When Mo1 Te4 Ti1 (#6) is calculated with r2SCAN+D4, the calculated bandgap is 0.0 eV.
When K17SrMg9OF35 (I4mm) is calculated with r2SCAN+rVV10, the formation energy from the elements is -3.4 eV per atom.
We ran HSE06 on Ca1 F2 Ga2 S5 Sr2 (#119) and found that its calculated direct gap Eg^dir is 0.24 eV.
When Na1 O24 Tc1 Y11 Zr3 (#1) is calculated with r2SCANh, the volume is 14 Å3/atom.
When Ni1 Pt3 Zn4 (#65) is calculated with r²SCAN, the bulk elastic modulus is 190 GPa.
We ran DD-r2SCANH with spin-orbit coupling on Ag1 Rb2 Se4 V1 (#70) and found that its difference between the lowest direct and fundamental band gaps (E_dir − Eg) in DD-r2SCANH is 0.15 eV.
We ran r²SCAN on a (123) slab of Cu1 Ga1 K2 Li2 Se4 (#72) and found that its E_surf is 0.3 J/m².
We ran r2SCAN+rVV10 on Br4 Ge3 Se4 (#111) and found that its volume is 34 Å3/atom.
When Ba2 Nb1 O6 Rh1 (#225) is calculated with HSE06, the calculated direct gap Eg^dir is 2.87 eV and the volumetric mass density is 7.18 g/cm^3.
When a (001) slab of MoC (molybdenum monocarbide) (#71) (slab: large) is calculated with r²SCAN, the energy of adsorption of H2O (r²SCAN meta-GGA) is -0.29 eV.
When a (331) slab of Al7 Cu24 Sc1 (#225) is calculated with r²SCAN, the E_surf is 1.7 J/m².
We ran r²SCAN on N12 Re5 Sc2 W1 (#38) and found that its magnetic moment is 0.0 Bohr magnetons per atom.
We ran r²SCAN on Ba1 Mo4 N6 (#25) and found that its magnetic moment is 0.0 Bohr magnetons per atom.
When Cl_i in wolframite-type scandium orthotantalate (#13) is calculated with r2SCAN, against HSE06's band edges, the donor depth below Ec is 3.10 eV, the energy of the defect's acceptor level (E_VBM = 0) is 2.70 eV and the min(ET − EV, EC − ET) for the deepest defect level is 2.70 eV.
When Ac1 Nb1 O4 (#82) is calculated with r2SCAN+rVV10, the shear modulus is 34 GPa and the elastic modulus (E) is 92 GPa.
When Ag1 Al1 Be1 Te4 Zn1 (#7) is calculated with r2SCAN+rVV10, the magnetic moment is 0.0 Bohr magnetons per atom.